Relaxed structures from a DFT study of these cases:
- solid Zr(C11H23N2)(C5Me5)Cl2 (C11H23N2 has SMILES CCN=C([N-]C(C)(C)C)C(C)(C)C); molecular crystal, an ordered model of a disordered crystal
- gaseous Zr(C11H23N2)(C5Me5)Cl2 (C11H23N2 has SMILES CCN=C([N-]C(C)(C)C)C(C)(C)C); an ordered model of a disordered crystal

They can include metastable forms, forms that only their symmetry keeps from distorting, and reference structures, such as a clean host or a free molecule. Many lattices were held, and may come from another functional.

The crystal (ZrC21H38N2Cl2), relaxed in rev-vdW-DF2 with the lattice free:
{"group": "P2_1/c", "cell": {"a": 18.468, "b": 18.595, "c": 14.159, "beta": 110.03}, "sites": [["C", "4e", 0.0038, 0.1293, 0.4002], ["C", "4e", 0.0104, 0.6067, 0.5452], ["C", "4e", 0.0179, 0.6616, 0.468], ["C", "4e", 0.0235, 0.0808, 0.5812], ["C", "4e", 0.0507, 0.1128, 0.5074], ["C", "4e", 0.0592, 0.5663, 0.9327], ["C", "4e", 0.0601, 0.6289, 0.4013], ["C", "4e", 0.0698, 0.7219, 0.5301], ["C", "4e", 0.0893, 0.06, 0.6647], ["C", "4e", 0.0904, 0.0238, 0.7597], ["C", "4e", 0.1108, 0.0546, 0.1889], ["C", "4e", 0.1323, 0.176, 0.1176], ["C", "4e", 0.1331, 0.1096, 0.5445], ["C", "4e", 0.157, 0.077, 0.6413], ["C", "4e", 0.1653, 0.0994, 0.1508], ["C", "4e", 0.179, 0.0595, 0.0629], ["C", "4e", 0.1819, 0.1274, 0.4824], ["C", "4e", 0.2114, 0.7166, 0.2943], ["C", "4e", 0.2336, 0.7312, 0.407], ["C", "4e", 0.2372, 0.056, 0.7044], ["C", "4e", 0.2423, 0.1018, 0.2405], ["C", "4e", 0.2452, 0.5974, 0.885], ["C", "4e", 0.2542, 0.6401, 0.0622], ["C", "4e", 0.259, 0.2465, 0.1625], ["C", "4e", 0.2882, 0.5542, 0.4397], ["C", "4e", 0.2989, 0.6201, 0.9907], ["C", "4e", 0.3008, 0.2195, 0.0931], ["C", "4e", 0.3452, 0.5533, 0.0412], ["C", "4e", 0.3475, 0.6872, 0.9849], ["C", "4e", 0.3709, 0.575, 0.4907], ["C", "4e", 0.3853, 0.5165, 0.6636], ["C", "4e", 0.4034, 0.6304, 0.3389], ["C", "4e", 0.4146, 0.5568, 0.5926], ["C", "4e", 0.4221, 0.6075, 0.4465], ["C", "4e", 0.428, 0.1244, 0.9938], ["C", "4e", 0.44, 0.0633, 0.7962], ["C", "4e", 0.4453, 0.2014, 0.4755], ["C", "4e", 0.4672, 0.6087, 0.924], ["C", "4e", 0.4753, 0.0992, 0.384], ["C", "4e", 0.4901, 0.6492, 0.0247], ["C", "4e", 0.4921, 0.5786, 0.6118], ["C", "4e", 0.4971, 0.6096, 0.5218], ["Cl", "4e", 0.0195, 0.7026, 0.7805], ["Cl", "4e", 0.1813, 0.1947, 0.8301], ["Cl", "4e", 0.3145, 0.68, 0.6575], ["Cl", "4e", 0.488, 0.2284, 0.763], ["H", "4e", 0.0095, 0.0845, 0.3519], ["H", "4e", 0.0148, 0.0554, 0.9886], ["H", "4e", 0.023, 0.1784, 0.3721], ["H", "4e", 0.0239, 0.1291, 0.9117], ["H", "4e", 0.0295, 0.5837, 0.3556], ["H", "4e", 0.0343, 0.0281, 0.7705], ["H", "4e", 0.047, 0.7417, 0.5873], ["H", "4e", 0.0576, 0.0397, 0.129], ["H", "4e", 0.0578, 0.6351, 0.1109], ["H", "4e", 0.0672, 0.5547, 0.8607], ["H", "4e", 0.0685, 0.5951, 0.5989], ["H", "4e", 0.0689, 0.6702, 0.3507], ["H", "4e", 0.0742, 0.7334, 0.9813], ["H", "4e", 0.0804, 0.5198, 0.9832], ["H", "4e", 0.0961, 0.6125, 0.9662], ["H", "4e", 0.0961, 0.0836, 0.2478], ["H", "4e", 0.1045, 0.5339, 0.2587], ["H", "4e", 0.117, 0.6093, 0.45], ["H", "4e", 0.1257, 0.052, 0.9986], ["H", "4e", 0.1285, 0.7011, 0.5689], ["H", "4e", 0.1342, 0.0478, 0.826], ["H", "4e", 0.1402, 0.0042, 0.2215], ["H", "4e", 0.1507, 0.6993, 0.2636], ["H", "4e", 0.1644, 0.1783, 0.4411], ["H", "4e", 0.1762, 0.0845, 0.4261], ["H", "4e", 0.195, 0.7271, 0.9174], ["H", "4e", 0.2015, 0.6377, 0.847], ["H", "4e", 0.2028, 0.0058, 0.0894], ["H", "4e", 0.2132, 0.6845, 0.0366], ["H", "4e", 0.2146, 0.5478, 0.892], ["H", "4e", 0.218, 0.7347, 0.7538], ["H", "4e", 0.2202, 0.0882, 0.0358], ["H", "4e", 0.2223, 0.5923, 0.0725], ["H", "4e", 0.2229, 0.683, 0.4454], ["H", "4e", 0.2381, 0.1361, 0.3019], ["H", "4e", 0.2416, 0.5031, 0.2129], ["H", "4e", 0.2435, 0.1316, 0.5276], ["H", "4e", 0.2478, 0.6747, 0.2789], ["H", "4e", 0.2522, 0.5696, 0.4845], ["H", "4e", 0.2547, 0.0792, 0.7807], ["H", "4e", 0.2554, 0.0466, 0.27], ["H", "4e", 0.2631, 0.5788, 0.365], ["H", "4e", 0.2666, 0.1947, 0.6692], ["H", "4e", 0.271, 0.2369, 0.0153], ["H", "4e", 0.2791, 0.5858, 0.836], ["H", "4e", 0.2794, 0.0729, 0.6699], ["H", "4e", 0.283, 0.0047, 0.9297], ["H", "4e", 0.2863, 0.2263, 0.2397], ["H", "4e", 0.2914, 0.1195, 0.2197], ["H", "4e", 0.2954, 0.6555, 0.1361], ["H", "4e", 0.3036, 0.5123, 0.0464], ["H", "4e", 0.3051, 0.1605, 0.0927], ["H", "4e", 0.3246, 0.5294, 0.6512], ["H", "4e", 0.3513, 0.6028, 0.2902], ["H", "4e", 0.3597, 0.2413, 0.119], ["H", "4e", 0.3791, 0.5291, 0.9993], ["H", "4e", 0.3834, 0.5654, 0.1181], ["H", "4e", 0.3876, 0.1562, 0.9327], ["H", "4e", 0.3894, 0.0422, 0.1538], ["H", "4e", 0.3932, 0.6887, 0.3274], ["H", "4e", 0.3961, 0.1712, 0.4831], ["H", "4e", 0.3997, 0.0724, 0.9961], ["H", "4e", 0.4008, 0.1097, 0.775], ["H", "4e", 0.4072, 0.0172, 0.8102], ["H", "4e", 0.4182, 0.0804, 0.3825], ["H", "4e", 0.4186, 0.5291, 0.7424], ["H", "4e", 0.4212, 0.569, 0.9143], ["H", "4e", 0.4245, 0.2321, 0.4048], ["H", "4e", 0.4362, 0.1525, 0.065], ["H", "4e", 0.448, 0.6471, 0.861], ["H", "4e", 0.4509, 0.6165, 0.3117], ["H", "4e", 0.4574, 0.0499, 0.7313], ["H", "4e", 0.4664, 0.2384, 0.5396], ["H", "4e", 0.4671, 0.1293, 0.3141], ["H", "4e", 0.482, 0.08, 0.581], ["H", "4e", 0.4898, 0.5515, 0.1147], ["N", "4e", 0.057, 0.1968, 0.0889], ["N", "4e", 0.1756, 0.2352, 0.1233], ["N", "4e", 0.3155, 0.7488, 0.4515], ["N", "4e", 0.4254, 0.6955, 0.0286], ["Zr", "4e", 0.0903, 0.196, 0.658], ["Zr", "4e", 0.4117, 0.6952, 0.5784]]}

A free molecule (21 C, 2 Cl, 38 H, 2 N and 1 Zr atoms), relaxed in rev-vdW-DF2:
64
pbc="F F F"
H 2.788 2.845 0.009
H 4.28 1.915 0.318
H 2.861 1.73 1.384
H -3.16 -0.141 0.48
H -3.792 1.498 0.783
H -2.195 1.034 1.431
H -2.836 3.461 -0.32
H -1.385 3.375 -1.34
H -1.262 3.031 0.402
H -3.252 0.121 -2.11
H -3.021 1.776 -2.746
H -4.23 1.474 -1.492
H 0.666 -0.287 -3.668
H 2.248 0.16 -3.029
H 1.614 0.994 -4.467
H 1.569 3.381 -3.552
H 2.462 2.769 -2.149
H 0.957 3.686 -1.91
H -1.277 1.11 -3.615
H -0.276 2.265 -4.518
H -1.209 2.829 -3.128
H -3.167 -1.902 1.977
H -2.663 -0.543 3.009
H -2.616 -2.203 3.636
H -1.325 -4.856 2.496
H -0.888 -4.883 0.771
H -2.351 -4.032 1.293
H 0.615 0.523 3.997
H -0.967 0.839 3.263
H 0.519 1.252 2.378
H 2.136 -4.546 2.247
H 2.766 -3.623 0.861
H 1.397 -4.724 0.638
H 3.364 -1.46 1.52
H 3.045 -1.542 3.259
H 2.746 -0.03 2.384
H 3.015 0.919 -1.583
H 3.134 -0.213 -0.246
Cl 1.421 -2.4 -1.495
Cl -2.147 -2.267 -0.955
N 1.229 0.596 -0.424
N -0.938 0.646 -0.822
C 3.179 1.873 0.342
C -2.88 0.916 0.579
C -1.898 2.908 -0.489
C -3.227 1.188 -1.846
C 1.342 0.563 -3.49
C 1.456 2.94 -2.548
C -0.624 1.985 -3.511
C -2.44 -1.583 2.74
C -1.312 -4.255 1.568
C 0.057 0.506 3.045
C 1.847 -4 1.331
C 2.674 -1.122 2.307
C 2.673 0.738 -0.555
C -2.208 1.418 -0.71
C 0.611 1.655 -2.662
C 0.289 1.047 -1.264
C -1.025 -1.766 2.28
C -0.515 -3.005 1.773
C 0.077 -0.871 2.447
C 0.9 -2.893 1.669
C 1.268 -1.577 2.07
Zr -0.125 -1.243 -0.046

A free molecule (21 C, 2 Cl, 38 H, 2 N and 1 Zr atoms), relaxed in rev-vdW-DF2:
64
pbc="F F F"
H 3.2 2.338 -0.364
H 4.542 1.172 -0.193
H 3.236 1.235 1.021
H -3.378 2.124 1.15
H -1.817 1.406 1.63
H -3.065 0.399 0.829
H -2.242 3.885 -0.113
H -0.95 3.543 -1.282
H -0.689 3.205 0.445
H -3.412 0.643 -1.738
H -2.976 2.222 -2.452
H -4.069 2.154 -1.064
H 1.893 -0.246 -3.257
H 1.253 0.67 -4.641
H 0.2 -0.43 -3.714
H 1.694 3.038 -3.794
H 2.623 2.304 -2.476
H 1.322 3.458 -2.106
H -1.473 1.265 -3.487
H -0.404 2.229 -4.526
H -1.074 2.955 -3.062
H 1.021 1.159 2.258
H 1.173 0.446 3.881
H -0.403 1.029 3.314
H -3.183 -1.294 2.392
H -2.329 -0.034 3.311
H -2.495 -1.668 3.983
H 3.108 -2.032 2.92
H 2.974 -0.499 2.041
H 3.219 -2.023 1.154
H -1.841 -4.52 2.781
H -1.623 -4.643 1.02
H -2.841 -3.539 1.679
H 2.176 -4.051 0.638
H 0.619 -4.896 0.618
H 1.572 -4.832 2.12
H 2.929 0.392 -1.925
H 3.006 -0.737 -0.583
Cl 0.816 -2.619 -1.578
Cl -2.591 -1.883 -0.642
N 1.253 0.378 -0.572
N -0.907 0.785 -0.734
C 3.459 1.315 -0.052
C -2.604 1.395 0.864
C -1.434 3.181 -0.367
C -3.176 1.693 -1.515
C 1.021 0.298 -3.63
C 1.621 2.633 -2.772
C -0.68 2.022 -3.48
C 0.515 0.516 2.997
C -2.324 -1.1 3.052
C 2.701 -1.56 2.007
C -1.833 -3.941 1.84
C 1.271 -4.254 1.228
C 2.677 0.276 -0.862
C -2.01 1.761 -0.506
C 0.572 1.503 -2.759
C 0.312 0.97 -1.318
C 0.224 -0.85 2.444
C -1.03 -1.536 2.435
C 1.219 -1.76 1.954
C -0.809 -2.851 1.911
C 0.58 -2.994 1.64
Zr -0.337 -1.204 0.005
